DFT results

| Crystal | Case | Theory | Remark | E_ads (negative for stable adsorption) [eV] |
|---|---|---|---|---|
| Hf(OMe)4 adsorbed on amorphous Si2N2O with 1.7 NH2, 3.4 OH and 3.4 NH per nm² | coverage 0.85 × 10¹⁴ cm⁻², molecular state | ωB97M-V//r²SCAN+rVV10 | not checked against measurements; one small patch, and a learned potential made the glass; counts from the monomer, though the vapour can be largely dimers; the surface is metastable, as it has a lower form | -1.52 |